| formula | theory | remark | computed electronic band gap of the insulating layer [eV] |
|---|---|---|---|
| a-Si₀.₈Sc₀.₂O₁.₉/4H-SiC | dielectric-dependent PBE0 | a learned potential made the glass | 9.05 |
| a-Al₀.₇Ba₀.₃O₀.₈₂N₀.₃₅/GaN | dielectric-dependent PBE0 | a learned potential made the glass | 4.26 |
| amorphous Ta0.6Al0.4O1.8N0.2 on GaN | dielectric-dependent PBE0 | a learned potential made the glass | 5.46 |
| a-HfMgO₃/4H-SiC | dielectric-dependent PBE0 | a learned potential made the glass | 6.17 |